Calculated properties

When thermal ALD of Ir on Ir(111) from Ir(CH2CHCH2)(CO)3, then H2O2 (doses: 10 Pa for 2 s then 100 Pa for 10 s, with 5 s purges) is calculated with a mean-field microkinetic model on rev-vdW-DF2 (worse than guessing on published processes) (remark: this model missed its lab check; the model has no sink for the precursor's carbon, so any that stays limits growth; by-products leave only because the model's crowding weakens their binding; unlimited, CVD-like growth from an endless supply of gas, with solid C favoured; the outcome rests on a by-product's vapour pressure, which is very unsure), the net growth per cycle of iridium at a deposition temperature of 400 °C is 1300 atoms/nm².